Computed values

crystal & space group & system & theory & remark & result \\
\hline
theta-Al$_2$O$_3$ & - & complex of N at the O position and Si at the Al position, charge +1, spin 1/2, on the Al site with 4 O at a mean 1.77 Å and the O site with 3 Al at a mean 1.79 Å, about C1 symmetry, nucleus: O with 1 Si at 1.64 Å and 2 Al at 1.97 to 1.98 Å, 2.69 Å from the atom with the most spin & PBEsol on HSE06 geometries & - & isotropic ¹⁷O hyperfine coupling a -1.48 MHz; axial ¹⁷O hyperfine coupling b (A∥ = a + 2b) -4.41 MHz; net spin on the atom (in its Voronoi cell) 0.025 electrons \\
orthorhombic HfO$_2$ & Pca2$_1$, #29 & complex of Y at the Hf position and Zr at the Hf position, charge +1, spin 1, about C1 symmetry, nucleus: O with 2 Hf at 2.02 to 2.12 Å and 1 Y at 2.42 Å, 2.34 Å from the atom with the most spin & PBEsol on HSE06 geometries & the electron may be partly the host's own & isotropic ¹⁷O hyperfine coupling a -12.2 MHz; axial ¹⁷O hyperfine coupling b (A∥ = a + 2b) -25.5 MHz; quadrupole coupling eQVzz/h of ¹⁷O -5.05 MHz; net spin on the atom (in its Voronoi cell) 0.344 electrons \\